Calculations on monoclinic Co2NiB2 (C2/m) with r²SCAN yield a maximum local moment m_max of 1.10 μB, a saturation magnetisation μ_0M_s of 0.00 T, an unsigned degree of spin polarisation at E_F of 0.00 % and an energy of the lowest non-ferromagnetic order relative to the ferromagnetic state of -11.8 meV per magnetic atom.

Calculations on monoclinic FePd2Te2 (P21/m) with r²SCAN yield a maximum local moment m_max of 3.06 μB, a saturation magnetisation μ_0M_s of 0.35 T, an unsigned degree of spin polarisation at E_F of 0.00 % and an energy of the lowest non-ferromagnetic order relative to the ferromagnetic state of 8 meV per magnetic atom.